{"formula": "Mn6OF11", "sg": "C2", "xc": "r2SCAN+U shifted to the HSE06 gap", "refractive index at 589 nm": 1.88}
{"formula": "NiPdI4", "sg": "#12", "xc": "r2SCAN+U+rVV10 shifted to the HSE06 gap", "refractive index at 589 nm (nearly perpendicular to the ab plane)": 1.68, "refractive index at 589 nm (at 3° from a)": 2.98, "refractive index at 589 nm (along b)": 3.43}
{"formula": "Cs2NpPu2Se6", "sg": "#12", "xc": "r2SCAN+rVV10 shifted to the HSE06 gap", "refractive index at 589 nm (nearly perpendicular to the ab plane)": 2.19, "refractive index at 589 nm (at 4° from a)": 3.60, "refractive index at 589 nm (along b)": 3.72}
{"formula": "BaCrOsO6", "sg": "#149", "xc": "r2SCAN shifted to the HSE06 gap", "refractive index at 589 nm": 1.41}
{"formula": "Rb2As3", "sg": "#69", "xc": "r2SCAN+rVV10 shifted to the HSE06 gap", "refractive index at 589 nm": 1.62}
{"formula": "Ag3(CO3)2", "sg": "#2", "xc": "r2SCAN+rVV10 shifted to the HSE06 gap", "refractive index at 589 nm (nearly perpendicular to the ab plane)": 0.68, "refractive index at 589 nm (at 31° from a)": 1.84, "refractive index at 589 nm (at 34° from b)": 2.25}
{"formula": "K4Ru2H7P4O18", "sg": "#14", "xc": "r2SCAN shifted to the HSE06 gap", "refractive index at 589 nm (perpendicular to the ab plane)": 0.00, "refractive index at 589 nm (along b)": 1.60, "refractive index at 589 nm (along a)": 1.69}
{"formula": "LiBa3TcO6", "sg": "#15", "xc": "r2SCAN shifted to the HSE06 gap", "refractive index at 589 nm": 1.17}